Computed values

When a (101)-oriented In8CoHo2 surface (P4/mmm, no. 123) (top layer a half-occupied layer of In, then In and Ho) is calculated with DFT (r2SCAN), the tensile surface stress averaged over directions is 1.7 N/m.

When a neutral boron vacancy in AlB2-type zirconium diboride (P6/mmm, no. 191) (in the boron-rich limit) is calculated with DFT (r2SCAN), the formation energy is 3.43 eV.

When the (11-20) surface of Hg5Te4S (R3m) (ending in Hg5Te4S over Hg5Te4S) is calculated with r2SCAN+rVV10, the outer atoms move out from slab middle (Te) is 0.33 Å and the outer atoms move out from slab middle (S) is -0.34 Å.

When a (12-1)-oriented YLiSiO4 surface (P21/c, no. 14) (top layer Li, then O, O, 2 O, 2 O, O, O and LiY2Si2, from the bulk band edges) is calculated with DFT (r2SCAN), the electron affinity is 0.95 eV.

When a random alloy of Y0.9Sc0.1VO4 (I41/a) is calculated with DFT (r2SCAN), the formation energy is -3.25 eV/atom.

When a (001)-oriented Lu2BaO4 surface (Pnma, no. 62) (top layer O, then BaO) is calculated with DFT (r2SCAN), the surface energy is 1.01 J/m2.

When a (100)-oriented Cu7YO12 surface (Im-3, no. 204) (top layer a half-occupied layer of Cu, then 2 O, from the bulk band edges) is calculated with hybrid DFT (HSE06), the ionization potential is 7.79 eV.

When the complex formed by a magnesium-for-gallium substitution and a phosphorus-for-nitrogen substitution in wurtzite gallium(III) nitride is calculated with hybrid DFT (HSE06) (remark: Mg_Ga–P_N(+5) may not be converged; Mg_Ga–P_N can rearrange into a lower defect), the net spin moment (charge +5) is 0 μB.

When interstitial H in CsSbF4 (Pbam) (in the growth that favours it most) is calculated with r2SCAN with HSE06 band edges, the formation energy with Fermi level at valence band top (charge +1) is -1.45 eV, the formation energy with Fermi level at valence band top (charge 0) is 2.68 eV and the formation energy with Fermi level at valence band top (charge -1) is 5.08 eV.

When a dilute Ge solute in ScSbSe (P4/nmm) is calculated with DFT (r2SCAN) (remark: it replaces Se; with a chemical potential of -1.79 eV for the replaced atom), the heat of solution from its element is 0.25 eV.

We ran r2SCAN with HSE06 band edges on a carbon-for-oxygen substitution in tetragonal perovskite barium titanium oxide (direct coordinates 0.5 0 0.52, Wyckoff symbol 2c) (remark: By its imaginary polar vibration the perfect crystal would distort at 0 K, and these numbers are for the undistorted form) and found that its zero phonon line (hole capture at charge -2) is 2.47 eV, its relaxation energy (hole capture at charge -2) is 0.83 eV, its mean phonon energy (hole capture at charge -2) is 64 meV, its lower bound on the Huang Rhys factor (hole capture at charge -2) is 12.9, its classical barrier to nonradiative capture (hole capture at charge -2) is 0.82 eV and its emission peak if radiative (hole capture at charge -2) is 1.64 eV.

We ran r2SCAN with HSE06 band edges on a hydrogen interstitial in half-Heusler BiNiSc (F-43m, no. 216) (under the most favorable growth conditions for the defect) (remark: further charges may be stable) and found that its formation energy with Fermi level at valence band top (charge +1) is 1.47 eV and its formation energy with Fermi level at valence band top (charge -1) is 1.88 eV.